{"compound": "2H-molybdenum disulfide", "space_group": "P6_3/mmc, #194", "method": "LDA+U+SOC", "calculated widest band gap in the vicinity of the Fermi level [eV]": 0.814, "calculated energy gap between occupied and unoccupied states [eV]": 0.814}
{"compound": "ZnHg3V4O14", "space_group": "C2, #5", "method": "DFT-r2SCAN", "conduction-band effective mass [m0]": 1.92}
{"compound": "NbFeNiGa", "space_group": "I-4m2", "system": "Pt substituting for Fe, 1 in 8", "method": "DFT-PBEsol", "ΔE_sub [eV]": -0.53}
{"compound": "Nb6FeAs2", "space_group": "P31m, #157", "method": "DFT-r2SCAN", "lattice parameter a [angstrom]": 7.077, "unit-cell parameter c [angstrom]": 3.429}
{"compound": "Y4RuIr2(0001) slab", "space_group": "R-3m, #166", "system": "film 15.5 angstroms in thickness", "method": "DFT-PBEsol", "surface formation energy [J m-2]": 0.93}
{"compound": "Ra2MgF6(100) slab", "space_group": "I4/mmm, #139", "system": "film 6.1 angstroms in thickness", "method": "HSE12", "calculated minimum vertical band gap [eV]": 7.979}
{"compound": "LiMgLa2Au4Zn4", "space_group": "C2/m, #12", "method": "vdW-DF3-opt1", "mean atomic volume [Å3/atom]": 19.6}
{"compound": "Zr3NbC2N2", "space_group": "R-3m", "method": "PBEsol+DMFT", "largest long-lived d-shell local moment in the paramagnetic state [μB]": 0.043, "maximum equal-time d-shell moment [μB]": 1.654}
{"compound": "Sc2Ag3", "space_group": "I4/mmm", "method": "DFT-PBEsol", "remark": "without LO-TO splitting", "highest Γ-point phonon frequency [cm^-1]": 232}
{"compound": "Ga3BNAs3(010) slab", "space_group": "Cm, #8", "system": "film 9.1 angstroms in thickness", "method": "DFT-r2SCAN", "mean nearest-neighbour (NN) spacing [angstrom]": 2.010, "slab thickness between the outermost nuclei [angstrom]": 8.416, "shortest interatomic distance [angstrom]": 1.397}
{"compound": "Sr3CoRuO6", "space_group": "R-3c", "system": "Ta substituting for Ru, 1 in 4", "method": "DFT-PBEsol", "ΔE_sub [eV]": -6.07}
{"compound": "MgSnGe2O7", "space_group": "C2, #5", "system": "substitutional S on the O site (S_O) (site 3 of 4), 14.3% S doping", "method": "v2-sregTM", "calculated widest band gap in the vicinity of the Fermi level [eV]": 2.509, "calculated energy gap between occupied and unoccupied states [eV]": 2.509}
{"compound": "Pt2Ni5Ga2(110) slab", "space_group": "C2/m, #12", "system": "film 10.1 angstroms in thickness", "method": "MACE-MPA-0 (machine-learned potential)", "surface formation energy [J m-2]": 2.00}
{"compound": "MoIr2Al", "space_group": "P4/mmm, #123", "method": "WC", "calculated bandgap [eV]": 0.00}
{"compound": "La3YSc2O9", "space_group": "Cm, #8", "method": "DSH", "calculated widest band gap in the vicinity of the Fermi level [eV]": 6.402, "calculated energy gap between occupied and unoccupied states [eV]": 6.402}
{"compound": "Sc4SiAsS2", "space_group": "P2/m, #10", "system": "neutral As vacancy (V_As), 32-atom host supercell", "method": "DFT (LDA)", "N(E) within ~0.4 eV of E_F [states/eV per atom]": 0.367}
{"compound": "DyTlSe2(11-20) slab", "space_group": "R-3m, #166", "system": "film 4.1 angstroms in thickness", "method": "DFT-PBEsol", "electron affinity χ [eV]": 5.02}
{"compound": "Cu7Zn2", "space_group": "P-62m, #189", "method": "DFT-r2SCAN", "N(E) within ~0.4 eV of E_F [states/eV per atom]": 0.272}
{"compound": "Rb4ZnCdPbSn", "space_group": "Cm, #8", "method": "vdW-DF-cx", "E_form [eV/atom]": -0.21}
{"compound": "β-boron oxide", "system": "substitutional H on the O site (H_O) (3-fold site), 1 out of 18", "method": "r2SCAN+D3(BJ)-ATM", "M_tot per cell [μB]": 1, "maximum spin magnetic moment on a single atom [μB]": 0.096}
{"compound": "Fe4Pd4Ni(001) slab", "space_group": "I4/mmm, #139", "system": "film 7.2 angstroms in thickness", "method": "DFT-PBEsol", "E_vac − E_F [eV]": 4.67}
{"compound": "Fr2ScAgCl6(110) slab", "space_group": "Fm-3m, #225", "system": "film 7.3 angstroms in thickness", "method": "DFT-r2SCAN", "ionization energy [eV]": 6.96}
{"compound": "Sr2CaV2O8", "space_group": "Cm, #8", "method": "DFT (LDA)", "remark": "doubtful", "conduction-band effective mass [m0]": 1.89}
{"compound": "Th2NSbO", "system": "slab model of the (100) surface, film thickness ~10 Å", "method": "DFT-HSE06", "calculated bandgap [eV]": 0.00}